First-principles data

| Crystal | Symmetry | System | Theory | Remark | Result | experimental value |
|---|---|---|---|---|---|---|
| Y6Nb21C26 (yttrium niobium carbide) | Fm-3m | - | r²SCAN | - | shear modulus 173 GPa; Young's modulus 422 GPa | - |
| PbHf3Si4O16 | P-4m2 | - | r²SCAN+rVV10 | - | volume 10.9 Å³/atom | - |
| strontium calcium orthosilicate | P21/c | - | HSE06 | - | calculated band gap 6.35 eV | - |
| Sc2GeSe4 | Fd-3m | nonmagnetic calculation | r²SCAN+rVV10 | - | energy of formation -1.39 eV/atom | - |
| BiMg2AlMo6O24 | R3 | - | HSE06 | - | calculated least direct gap 3.16 eV | - |
| Ag2AuSc2GaO6 | P-3m1 | - | r²SCAN | - | net moment 0.00 μB/atom | - |
| CaRhSi (calcium rhodium silicide) | Pnma | - | r²SCAN | - | volume 17.9 Å³/atom | - |
| MgTi2N3 (magnesium titanium nitride) | Immm | - | r²SCAN | - | shear modulus 196 GPa; Young's modulus 466 GPa | - |
| Gd-Cu-In compound GdCu5In | R-3m | (0001) facet | r²SCAN | - | surface energy 1.37 J/m2 | - |
| Zr9N10 (zirconium nitride) | P63/mmc | - | r²SCAN | - | volume 12.2 Å³/atom | - |
| Cu-Hg compound CuHg3 | P63/mcm | - | r²SCAN+D3 | - | volume 21.5 Å³/atom | - |
| KBiTe2 (potassium bismuth telluride) | Fd-3m | - | HSE06 | - | calculated least direct gap 1.90 eV; calculated band gap with spin-orbit coupling 0.94 eV | - |
| Hf4SbO6(AsO4)3 | Cm | - | HSE06 | - | calculated least direct gap 5.25 eV; calculated band gap with spin-orbit coupling 5.19 eV | - |
| neodymium aluminum oxide | R-3c | beryllium incorporated on the aluminum sublattice | the study of a defect (r²SCAN, against HSE06's band edges, with one trapped carrier's self-interaction removed) | - | defect's formation energy in mid-gap, under the growth that favours it 0.67 eV | - |
| ordered Hg0.8Cd0.2Te | P3m1 | - | HSE06 | without spin-orbit coupling | calculated band gap 0.18 eV | Hg0.8Cd0.2Te (alloy, F-43m): band gap = 0.16 eV (298 K, optical absorption) |
| Cu4Al3Te7 (copper aluminum telluride) | C2 | (112) facet | RPBE | - | adsorption energy of H by RPBE -0.06 eV; adsorption energy of CO by RPBE -0.38 eV; adsorption energy of H less that of CO by RPBE 0.33 eV | - |